First-principles data

Calculations on a surface W atom (bonded to 10 W, and to C of the adsorbate; level with the adsorbate-free surface's top heavy atom) beside intact adsorbed EtCOOH on adsorbate-free W (110) facet (surface coverage 0.88 nm⁻²) with r²SCAN+rVV10 yield a lower end of the W–W bond-length range of 2.69 Å, a longest W–W bond length of 3.33 Å and a tungsten–carbon bond distance to the adsorbate of 2.20 Å.